First-principles data

[r2SCAN] In-Zn-O in the amorphous phase (In:Zn at. ratio 1:2), O atom (bonded to 4 Zn; 2.62 Å from the defect) at interstitial H (charge -1; as a hydroxyl; nearest metals Zn at 2.4 Å, Zn at 2.5 Å, Zn at 2.5 Å, Zn at 2.5 Å and In at 3.1 Å) (remark: such values missed their lab check; a learned potential made the glass; it may ionize in a larger cell; metals trap two of the electrons, and in HSE06 such forms are almost never as stable as charge +1; includes a lasting rearrangement of the glass): C_Q(¹⁷O) = -3.14 MHz, EFG tensor asymmetry = 0.61
[HSE06 ΔSCF on r2SCAN geometries] a-InGaZnO (In:Ga:Zn = 5:1:3), Ga atom (neighbours O at 1.89, 1.91, 1.98 and 2.11 Å; H at 1.61 Å; nearest metal In at 2.99 Å; 1.61 Å from the defect) at an O vacancy with one H 3.8 Å away (charge -1; as H on metal; the missing O was bonded to 1 Ga and 2 Zn; the metals nearest to the vacant site are In at 1.6 Å, In at 1.8 Å, Zn at 1.9 Å, Zn at 3.5 Å and In at 3.6 Å) (remark: not checked against measurements; a learned potential made the glass; it may ionize in a larger cell; metals trap two of the electrons, and in HSE06 such forms are almost never as stable as charge +1; without the cell's charged background, about 0.2 eV higher per unit of positive charge): ΔBE(Ga 2p) relative to the Ga mean in the defect-free film = 0.35 eV
[r2SCAN+rVV10] (-111) facet of monoclinic HfO2 hydroxylated to 2.3 terminal and 2.3 bridging OH sites per nm², band of the bend of OH bonded to two Hf (mixed with the Ti-O stretch of O bonded to Hf and Ti; the 4th highest in wavenumber of 5 such; one mode per cell) at the reacting site after the step O-H* + TiCl4 → O-TiCl3* + HCl, 1.3 nm² per periodic cell (remark: the product may have lower forms): share of the assigned vibration in the band = 48 %
[HSE06] Al7BN8 in Cm, Pd on Al's site, an ordered alloy, on the 4b site with 4 N neighbours at a mean 1.90 Å (remark: less sure for a partly filled d or f shell; the host's gap may be too narrow): charge-state transition level (-/2-) referenced to the VBM = 2.98 eV, charge-state transition level (-/2-) under the CBM = 2.07 eV, charge-state transition level (2-/3-) referenced to the VBM = 3.62 eV, charge-state transition level (2-/3-) under the CBM = 1.42 eV